Calculated properties

With HSE06 hybrid DFT, we obtain for the (101) face of Ag4 La1 Mg5 in P4/mmm (9.7 Å thick film) a computed band gap of 0.00 eV.

Calculations on the (100) face of As2 Hf1 Mn4 in P42/mnm (3.5 Å thick film) with HSE06 hybrid DFT yield a computed band gap of 0.00 eV.

With HSE06 hybrid DFT, we obtain for Au1 Hf3 Sb2 Zr3 in P-62m a computed band gap of 0.00 eV.

With r2SCAN meta-GGA, we obtain for the (110) face of Al4 Co1 Cu2 in C2/m (7.9 Å thick film) a computed band gap of 0.00 eV.

Calculations on the (100) face of Co1 Fe1 Rh2 in I-4m2 (7.3 Å thick film) with HSE06 hybrid DFT yield a computed band gap of 0.00 eV.

Calculations on the (10-10) face of Co1 Pt5 in P-62m (8.2 Å thick film) with HISS yield a computed band gap of 0.00 eV.

Calculations on CaSn2S3 in I4/mmm with HSEsol yield a computed band gap of 0.52 eV.

With DFT (PBEsol), we obtain for the (100) face of ordered Sn0.25Si0.75 in Pmmn (H-terminated 6.0 Å slab) a computed band gap of 1.44 eV.

Calculations on the (110) surface of Hg2SeTe in Pmn21 (4.0 Å film) with r2SCAN meta-GGA yield a computed band gap of 2.05 eV.

Calculations on a (110)-oriented film of Au1 Ba2 P1 (≈8-Å-thick layer with the outermost P substituted by As, indices in the ordered crystal's lattice basis) with TASK yield a computed band gap of 1.07 eV.

Calculations on ordered PdSe1.5S0.5 in P-3m1 with HSE03 yield a computed band gap of 0.00 eV.

Calculations on the (110) surface of Al2AsBi in I-42d (4.3 Å film) with MS0 yield a computed band gap of 1.85 eV.